Li8PdO6 (R-3) | r²SCAN | nearest neighbours (Li–O): 1.88 Å | nearest neighbours (Pd–O): 2.05 Å
MnCoGa2 (P4/mmm) | r²SCAN | nearest neighbours (Co–Ga): 2.47 Å | nearest neighbours (Mn–Ga): 2.67 Å
Ce4CmO10 (I4/mmm) | r²SCAN | nearest neighbours (Cm–O): 2.34 Å | nearest neighbours (Ce–O): 2.35 Å
Rb4U3O8(AsO4)2 (P21/m) | r²SCAN | nearest neighbours (As–O): 1.65 Å | nearest neighbours (U–O): 1.82 Å | nearest neighbours (Rb–O): 2.78 Å